Calculated properties

Formula  Symmetry  System  Theory  Remark  Result
trigonal Al4CuNi  P3m1  Al-site Si (Si_Al) (next to 3 Ni), sublattice concentration 1/16  DFT (LDA)  -  density of states within about 0.4 eV of the Fermi energy 0.373 states/eV per atom
monoclinic SnSi3CGe3  Cm  -  DFT (PBE)  -  a-axis length 7.765 Å; b 7.693 Å; unit-cell parameter c 6.560 Å
orthorhombic NiGe  Pnma  (1 0 0)-oriented surface, d_slab = 10.8 Å  DFT (PBE)  -  work function φ 4.62 eV
triclinic ordered YTa0.5Nb0.5O4  P1  -  MACE-MPA-0 (machine-learned potential)  -  bulk modulus B 145 GPa
orthorhombic PtHfSi2  Pmn2_1  (0 1 0)-oriented surface, d_slab = 5.7 Å  DFT (PBEsol)  -  surface energy 1.74 J/m^2
alpha-Ga2O3  R-3c  (0001) surface, 4.5 Å film  DFT (PBE)  -  IP 6.18 eV
Sr2F3Cl  R3m  (11-20) surface, 6.3 Å film  PBEsol+D3(BJ)  -  surface energy 0.75 J/m^2
monoclinic PtHfS2Se2  Pm  isolated sheet, 2-layer  rev-vdW-DF2  doubtful  EA 5.74 eV